orthorhombic Si2CN4 (Aea2, #41), Ni-on-Si substitution (Ni_{Si}) by r2SCAN meta-GGA => no. of unpaired e⁻ (charge -1) 3, no. of unpaired e⁻ (charge -2) 2, m_loc(Ni), q = -1, PAW-sphere projection 1.82 μ_B, m_loc(Ni), q = -2, PAW-sphere projection 1.58 μ_B
gaseous GeOCl, name: chlorooxogermanium by binary-encounter-Bethe (BEB) theory on G0W0 levels//ωB97X-D3(BJ) (remark: not checked against measurements) => 12 eV total electron ionisation (EI) cross-section 0.128 Å², 15 eV total electron ionisation (EI) cross-section 1.14 Å², 20 eV total electron ionisation (EI) cross-section 3.07 Å², 30 eV total electron ionisation (EI) cross-section 5.66 Å², 50 eV total electron ionisation (EI) cross-section 7.75 Å², 70 eV total electron ionisation (EI) cross-section 8.16 Å²
amorphous InGaZnO4 with 6.9 × 10¹⁴ OH groups/cm², reaction O-H* + Zr(NEtMe)4 → O-Zr(NEtMe)3* + HNEtMe (first ligand exchange), 1.16 nm² surface cell by HSE06-D3(BJ)//r²SCAN+rVV10 (remark: not checked against measurements; one patch of a glass that a learned potential made; the path is probably at a poor site) => energy of the separated products relative to the separated reactants -2.19 eV, relative energy of the adsorbed product state before desorption (separated reactants = 0) -2.29 eV, desorption energy E_des of the gaseous product 0.10 eV
rutile GeO2 (P42/mnm), Co on Ge's site, net spin 2 μB at charge -1 and 3 μB at charge -2, in a metastable form at charge -1 by HSE06 + one-dimensional multiphonon theory (remark: a lower electronic state was found; other routes probably dominate; such values missed their lab check badly, and real capture can be far faster) => electron-capture cross section of the -1 charge state at 300 K, direct multiphonon process 1.5e-21 cm², electron-capture cross section of the -1 charge state at 150 K, direct multiphonon process 6.9e-22 cm², electron-capture cross section of the -1 charge state at 450 K, direct multiphonon process 1.8e-21 cm², direct multiphonon electron capture coefficient at 300 K for the defect in charge state -1 3.3e-14 cm³/s, Ea of the electron capture cross section around 300 K, defect initially in charge state -1 0.02 eV
gaseous RuO(OOH)F3 by ωB97X-D3(BJ) => electric dipole moment 2.20 D
gas-phase proton-transfer reaction BCl2F + HF → BClF2 + HCl by ωB97X-D3(BJ) => length of the reacting B–Cl bond in the first reactant 1.74 Å, Mayer bond order (MBO) of the reactive B–Cl bond in the first reactant 1.31, Hirshfeld stockholder charge of the first reactant's boron atom 0.25 e, H–F bond length (reacting bond, second reactant) 0.93 Å, H–F Mayer bond order in the second reactant (reacting bond) 0.97
zinc blende AlN with Sb on 4.17% of the cation sites, stress-free, one quasi-random Al46Sb2N48 cell by GGA-PBEsol (remark: not checked against measurements) => relative energy (wurtzite phase = 0) 47.6 meV per formula unit
F-covered AlN(0001) (3 F per 4 topmost Al), C atom (in C2H5; bonded to 3 H and C, and to Al of the surface) of reacted ZnEt2 (split into C2H5Zn (on F) and C2H5 (on Al)), surface coverage 1.00 nm⁻² by PBEsol ΔSCF on r²SCAN+rVV10 geometries (remark: not checked against measurements; the slab has an unscreened polarization field; other products may be lower) => C 1s binding energy shift vs. C bonded to 3 H and C in gas-phase DEZ 0.44 eV